First-principles data

When CaPdGe3 [Pm-3n] is calculated with r²SCAN, the cell volume per atom is 19.2 Å^3/atom.